Simulation summary

1. Sr2TaNO3 (space group Immm): hybrid DFT (HSE06) a-axis lattice constant 4.004 Å, unit cell dimension b 4.053 Å, lattice parameter c 12.65 Å, density 6.766 g/cm³, mean NN distance 2.144 Å, shortest Sr nearest-neighbour distance 2.463 Å